Simulation summary

wurtzite ZnO co-doped with Li (4.17% of cation sites) and B (4.17% of cation sites), zero stress, one Zn44Li2B2O48 special quasirandom structure (SQS)
functional: r²SCAN
remark: not checked against measurements
basal-plane static dielectric constant at fixed strain: 9.13
static dielectric constant parallel to c at constant strain, ε_∥^S: 9.72

perovskite modification of SrZrO3, single-domain (111) film, -2% epitaxial strain, P21/c phase, pseudocubic setting a ≤ b ≤ c, T = 0 K, fixed strain
functional: r2SCAN+rVV10 with PBEsol's Born charges and ε∞
remark: not checked against measurements
isotropic average of the static dielectric tensor: 29.8
out-of-plane static dielectric constant: 33.5
static dielectric tensor component ε_aa: 30.2
static dielectric tensor component ε_bb: 29.5
static dielectric constant along c: 29.5

a free-standing (100) film of 6 cation layers cut from polar orthorhombic (Pca21) HfO2, polar axis c, with 2 × (O replaced by NH) on each face per 25 Å² cell
functional: r2SCAN+rVV10
remark: not checked against measurements; sensitive to the arrangement of H; the k-mesh can miss a band edge
electron affinity from the bulk CBM, averaged over both surfaces: 0.92 eV

WSi2 (tungsten silicide) [#139], C11b structure, (110)[1-11] shear at a constant hydrostatic pressure of 4 GPa, other stress components relaxed, stress and strain relative to the hydrostatic state
functional: r²SCAN
relative volume change at 21% shear strain: 2.5 %
relative volume change at 24.5% shear strain: 3.3 %
relative volume change at 28% shear strain: 4.2 %